Cu in Fm3̄m, substitutional Ag solute on the Cu site at a coherent (111) twin boundary
functional: DFT-r2SCAN
remark: this method missed its lab check
change in the fault energy per 1% of sites (estimated for a dilute random solution): -0.1 mJ/m²

hydrogen-covered 2×1 silicon (001) surface, band of the bend of SiH bonded to three Si (the higher in wavenumber of 2 such; one mode per cell) at the reacting site after the step BH3(g) + H* → BH2* + H2(g) (at a surface Ge atom next to Si), 2.4 nm² cell
functional: DFT-PBEsol
remark: not checked against measurements; the product may have lower forms; rough, from few k-points
infrared intensity (per cell, summed over both in-plane directions): 340 km/mol

SF6 adsorbed on a free monolayer of WSe2, coverage 0.66 per nm², intact
functional: r2SCAN+rVV10
deformation energy of the surface: 0.00 eV
deformation energy of the adsorbate: 0.00 eV
interaction energy of the deformed adsorbate and surface: -0.22 eV
nonlocal dispersion term of the adsorption energy: -0.18 eV

hydroxylated monoclinic HfO₂ (1̄11) facet with 2.3 terminal OH and 2.3 μ-OH groups per nm², surface O atom (bonded to 2 Hf, and to Mo of the adsorbate; 0.5 Å below the adsorbate-free surface's top heavy atom) beside intact adsorbed MoOCl4, coverage 0.76 per nm²
functional: r2SCAN ΔSCF on r2SCAN+rVV10 geometries
remark: its lab check passed, but had no case like this; partly dissociated, with a bond stretched by over 18%; a bond of the surface opens
core-level O 1s binding energy (from the vacuum level of the adsorbate-free surface, calibrated to one measured line): 536.21 eV
core-level O 1s binding-energy shift (relative to the substrate's own line): 1.00 eV
initial-state part of the O 1s shift (relative to the substrate's own line): 1.45 eV
final-state (screening) part of the O 1s shift (relative to the substrate's own line): -0.45 eV

a-SiO₂ after densification, one Ne atom
functional: PBE0-D3(BJ) on r2SCAN+rVV10 geometries
remark: not checked against measurements; the glass is a bond-switching model
solution energy at the lowest site (from the free gas, negative if bound, median over 5 cells): -0.03 eV

the aqueous cleavage of the Si-H bond of SiH-H on an edge of a ten-atom cage cut from silicon and capped with H, as on a (100) face (a cluster model of silicon) by HF2⁻, 3 further explicit waters, etchant at 1 mol/L, associative path
functional: ωB97M-V/SMD//B3LYP-D4
remark: this method missed its lab check; the change with temperature is unreliable; a structure keeps a stray imaginary mode; the vibrations don't confirm a saddle; B3LYP-D4 and ωB97M-V disagree, so the saddle may be misplaced
Gibbs energy barrier at 80 °C (largest rise from the reactants or any minimum reached first): 104.5 kJ/mol
log10 of the Eyring rate per bond in s⁻¹ (80 °C, 1 mol/L of etchant): -2.6

reaction Ni(cyclo[CCHCHCHCH])(NO)* → Ni(NO)* + cyclo[CCHCHCHCH]* on Ni-terminated δ-Ni2Si(100) (axes b < a < c)
functional: r2SCAN+rVV10//rev-vdW-DF2
remark: this method puts whole depositions too far uphill
reaction energy (each species adsorbed separately): -0.05 eV

2H-WS2 in P63/mmc, vacancy of S next to a vacancy of W, 2H polytype, at the measured lattice, charge 0, atom: S with 2 W at 2.35 to 2.37 Å and 1 S at 3.04 Å, 2.5 Å from the defect
functional: HSE06 ΔSCF on r2SCAN geometries
remark: such values missed their lab check, which had only other elements
core-level S 2p binding-energy shift (relative to the perfect crystal): -1.22 eV

Σ21 (4-21)[11-2] symmetric tilt grain boundary in rock-salt TiN
functional: RPBE
remark: not checked against measurements
grain boundary energy: 2.020 J/m²

the La vacancy on Si-terminated ThSi2-type LaSi2(112), ideal cut, lowest-energy termination
functional: r2SCAN + transition-state theory with r2SCAN vibrations
remark: this method missed its lab check on pure metals' adatoms; a lower path may exist; this ideal face wouldn't be stable in equilibrium
log10 of the defect's own diffusion coefficient in cm²/s at 300 °C (across [-110]): -17.9
log10 of the surface mass-transport diffusivity δD in cm³/s at 100 °C (across [-110], stoichiometric crystal): -40.6
log10 of the surface mass-transport diffusivity δD in cm³/s at 300 °C (across [-110], stoichiometric crystal): -29.8
log10 of the surface mass-transport diffusivity δD in cm³/s at 400 °C (across [-110], stoichiometric crystal): -26.8

an isolated pair of neutral Cl and Pt atoms, lowest electronic state found, spin-unrestricted
functional: scalar-relativistic r2SCAN
expectation value of S² (0.3 Å apart): 0.76
expectation value of S² (0.35 Å apart): 0.76
expectation value of S² (0.4 Å apart): 0.75
expectation value of S² (0.45 Å apart): 0.75
expectation value of S² (0.5 Å apart): 0.75
expectation value of S² (0.6 Å apart): 0.75

OH-terminated amorphous Al₂O₃ (7.2 OH nm⁻²), reaction O-H* + PH2(tBu) → O-PH(tBu)* + H2 (PH2(tBu) = (tert-butyl)phosphine), 1.11 nm² cell, gas at 10 Pa
functional: transition-state theory on rev-vdW-DF2//r2SCAN+rVV10
remark: this method missed its lab check on sticking probabilities; a lower path may exist; one patch of a glass that a learned potential made; the slab has a lower form; with estimated vibrations
log10 of the net rate per site in s⁻¹, ignoring competing reactions (150 °C): -19.8
log10 of the net rate per site in s⁻¹, ignoring competing reactions (250 °C): -16.3
log10 of the net rate per site in s⁻¹, ignoring competing reactions (350 °C): -13.9
log10 of the net rate per site in s⁻¹, ignoring competing reactions (450 °C): -12.1

one titanium adatom on unsupported graphene with a 555–777 reconstructed divacancy
functional: HSE06+rVV10 on r2SCAN+rVV10 geometries
remark: not checked against measurements; assumes that the spin changes freely
barrier to pass through the sheet from where it lands: 4.18 eV

amorphous InGaZnO4 of low density (4.75 g/cm³), O atom (bonded to 2 Ga and 1 Zn; 2.64 Å from the defect) at an O vacancy (charge +2; the missing O was bonded to 1 In, 1 Ga and 1 Zn; nearest metals Zn at 1.9 Å, In at 2.2 Å, Ga at 2.5 Å, Ga at 3.2 Å and Ga at 3.3 Å)
functional: DFT-r2SCAN
remark: not checked against measurements; a learned potential made the glass; without the cell's charged background, about 0.2 eV higher per unit of positive charge; with the core hole its sign may differ
initial-state O 1s binding-energy shift (relative to its element's mean in the defect-free film): -0.38 eV
initial-state O 1s binding-energy shift (relative to the same atom without the defect): 0.38 eV

an isolated pair of neutral B and S atoms, lowest electronic state found, relative to the separate atoms
functional: scalar-relativistic PBE0
remark: not checked against measurements
interaction energy (0.07 Å apart): 10362.8 eV
interaction energy (0.1 Å apart): 6153.9 eV
interaction energy (0.125 Å apart): 4330.9 eV
interaction energy (0.15 Å apart): 3209.2 eV
interaction energy (0.2 Å apart): 1957.6 eV
interaction energy (0.25 Å apart): 1291.2 eV

LaAg₃Al₂ in P6/mmm, r2SCAN structure
functional: LAK + Boltzmann transport with a constant relaxation time
remark: the same calculation in r2SCAN missed its lab check on Hall coefficients for a constant mean free path
ordinary weak-field Hall coefficient at 295 K (negative if electron-like) (field along a): 0.170 ×10⁻¹⁰ m³/C
ordinary weak-field Hall coefficient at 295 K (negative if electron-like) (field along c): 5.17 ×10⁻¹⁰ m³/C
ordinary weak-field Hall coefficient at 295 K (negative if electron-like) (averaged over directions): 1.84 ×10⁻¹⁰ m³/C

acid–base equilibrium [Fe(NH₂OH)(H₂O)₅]²⁺ ⇌ H⁺ + [Fe(NH₂OH)(OH)(H₂O)₄]⁺ in aqueous medium, ligand, in any protonation state: hydroxylamine
functional: r2SCAN-D4/SMD//B3LYP-D4 with no outer waters and a literature proton hydration energy
remark: the same calculation in ωB97M-V/SMD missed its lab check; the method's mean absolute error on like measurements is 4.0 log units
pKa at 25 °C: 5.4

the reaction Ru(CH3C(O)CHC(CH2)O)(acac)2* → Ru(acac)2* + CH3C(O)CHC(CH2)O* on Ru(10-15), acac: acetylacetonate
functional: RPBE//rev-vdW-DF2
remark: this method puts whole depositions too far uphill
reaction energy (each species adsorbed separately): -1.37 eV

a-In-Ga-O (cation ratio In:Ga = 1:5), O atom (bonded to 1 In and 2 Ga at 1.85 to 2.13 Å) (the highest in coupling of 3 such), defect-free, quenched sample 2
functional: DFT-r2SCAN
remark: such values missed their lab check; a learned potential made the glass
quadrupole coupling C_Q of ¹⁷O: 5.84 MHz
field-gradient asymmetry η: 0.48

polar orthorhombic (Pca21) Hf₀.₅Zr₀.₅O₂ with Ge on 6.25% of the cation sites and Ti on 6.25% of the cation sites, stress-free, one quasi-random Hf14Zr14Ge2Ti2O64 cell, single domain, axis 1 the long one and 3 along the polarization as counted from fluorite
functional: DFT-PBEsol
remark: not checked against measurements; functionals disagree widely
piezoelectric constant d33,f of a clamped film (along c): -5.49 pm/V

the gas-phase dissociative electron attachment e⁻ + GeCl2(CO) → GeCl2⁻ + CO
functional: B2GP-PLYP-D3(BJ)//ωB97X-D3(BJ)
remark: not checked against measurements
thermochemical threshold energy at 0 K: -1.28 eV

CH₃O* on Pt(111), 1.29 nm² cell
functional: RPBE//rev-vdW-DF2
mean formation energy per adsorbate (0.8 per nm², against CH4(g), H2O(g) and H2(g)): 2.49 eV
mean formation energy per adsorbate (3.1 per nm², against CH4(g), H2O(g) and H2(g)): 2.38 eV
mean formation energy per adsorbate (4.7 per nm², against CH4(g), H2O(g) and H2(g)): 2.39 eV
mean formation energy per adsorbate (6.2 per nm², against CH4(g), H2O(g) and H2(g)): 2.42 eV
mean formation energy per adsorbate (7.8 per nm², against CH4(g), H2O(g) and H2(g)): 2.58 eV
mean formation energy per adsorbate (8.6 per nm², against CH4(g), H2O(g) and H2(g)): 2.71 eV

subsurface interstitial N under the ferromagnetic Co(0001) surface, 2.1 N atoms/nm², most stable site 2.15 to 4.3 Å deep
functional: BEEF-vdW on rescaled rev-vdW-DF2 geometries
remark: the same calculation in rev-vdW-DF2 missed its lab check on pure metals
absorption energy (N taken from gaseous NH3 minus 3/2 H2, negative if exothermic): 1.72 eV
energy relative to N on the surface: 1.09 eV

bare W(110) against amorphous Si₃N₄ having 4.3 NH₂ and 4.3 NH sites per nm², initial uptake of bis(tert-butylimido)bis(dimethylamido)molybdenum after the inhibitor acetylacetone (enol) (100 Pa; a layer with a one-molecule gap in each cell wherever it stays), precursor at 10 Pa
functional: transition-state theory on rev-vdW-DF2//r2SCAN+rVV10 (no better than guessing on published processes)
remark: this method missed its lab check on sticking probabilities; first steps on ideal surfaces, not a film's selectivity; one patch of a glass that a learned potential made; the limits are for a further step that takes 1 s or no time; the slab has a lower form; this approach missed its lab check on selectivity; uptake on W(110) may be too low
lower limit of log10 of the uptake rate on W(110) over that on Si3N4 (150 °C): -14.1
lower limit of log10 of the uptake rate on W(110) over that on Si3N4 (250 °C): -14.2
lower limit of log10 of the uptake rate on W(110) over that on Si3N4 (350 °C): -14.2
upper limit of log10 of the uptake rate on W(110) over that on Si3N4 (150 °C): -8.8
upper limit of log10 of the uptake rate on W(110) over that on Si3N4 (250 °C): -7.4
upper limit of log10 of the uptake rate on W(110) over that on Si3N4 (350 °C): -6.5

beta-Si₃N₄ in P6₃/m, silver replacing silicon, net spin 3 μB at charge 0 and 2 μB at charge -1
functional: DFT-r2SCAN
remark: from an extrapolated curve; such values missed their lab check
relaxation energy (charge 0, from the geometry of charge -1): 0.48 eV
Huang Rhys factor (charge 0, from the geometry of charge -1): 11

bare Ir(111) following fluorine adsorption, 1.3 × 10¹⁴ cm⁻² F added, 0.76 nm² cell
functional: r2SCAN+rVV10
remark: from a provisional projection
mean ICOHP of the intact back bonds to Ir before the modification (surface Ir bonded to 1 F of the added atoms): -1.53 eV
mean ICOHP of the intact back bonds to Ir after the modification (surface Ir bonded to 1 F of the added atoms): -1.44 eV

amorphous InGaZnO_x (In/Ga/Zn molar ratio 4/2/3), In atom (neighbours O at 2.14, 2.15, 2.18 and 2.21 Å; nearest metal In at 3.09 Å; 1.96 Å from the defect) with the most spin in its sphere at an O vacancy (charge +1; the missing O was bonded to 2 In and 1 Zn; nearest metals In at 2.0 Å, Zn at 2.1 Å, In at 2.2 Å, Ga at 3.5 Å and In at 3.5 Å)
functional: HSE06 on r2SCAN geometries
remark: not checked against measurements; a learned potential made the glass; it may ionize in a larger cell; this method's Ga and In couplings were 30 to 70% too small in two measured radicals; the isotropic part lacks core polarization; this form is never the stable one in HSE06
isotropic ¹¹⁵In hyperfine coupling: 3514 MHz
principal ¹¹⁵In hyperfine value (smallest in size): 3455 MHz
principal ¹¹⁵In hyperfine value (middle in size): 3460 MHz
principal ¹¹⁵In hyperfine value (largest in size): 3627 MHz

zinc-blende GaAs in F4̄3m, interstitial nitrogen, charge -1
functional: DFT-r2SCAN
Bader charge of As (one atom 3.9 Å from the defect's centre): -0.67 e
Bader charge of As (one atom 4.0 Å from the defect's centre): -0.61 e
Bader charge of As (mean over 2 atoms 4.1 Å from the defect's centre): -0.66 e
Bader charge of As (mean over 2 atoms 5.0 Å from the defect's centre): -0.67 e

rock-salt MgO, phosphorus replacing oxygen, net spin 1 μB at charge 0 and 0 μB at charge -1
functional: DFT-HSE06
transition level above valence band (0/-1): 3.14 eV
transition level below conduction band (0/-1): 3.40 eV

clean NiSi(010) (Pnma setting, b the shortest axis), surface Ni atom (bonded to 4 Si, and to 2 C of the adsorbate; 0.2 Å above the adsorbate-free surface's top heavy atom) beside intact adsorbed hexafluoroacetylacetone (enol), coverage 0.89 per nm²
functional: RPBE ΔSCF on r2SCAN+rVV10 geometries
remark: its lab check passed, but had no case like this; the thin slab distorts; the surface is metastable, as it has a lower form
core-level Ni 2p3/2 binding-energy shift (relative to the substrate's own line): -0.22 eV

reaction TiCpCl2* + AlH3Cl* → TiHCpCl2* + AlH2Cl* on Al-terminated Al3Ti(110)
functional: RPBE//rev-vdW-DF2
remark: this method puts whole depositions too far uphill
reaction energy (each species adsorbed separately): -0.20 eV

gas-phase reaction Ge(OiPr)4 → Ge(OiPr)3 + OiPr
functional: a collision-limit estimate on PBE0-D3(BJ)
remark: not checked against measurements
log10 of an upper bound on the high-pressure rate constant in s⁻¹ (200 °C): -19.8
log10 of an upper bound on the high-pressure rate constant in s⁻¹ (300 °C): -12.6
log10 of an upper bound on the high-pressure rate constant in s⁻¹ (400 °C): -7.6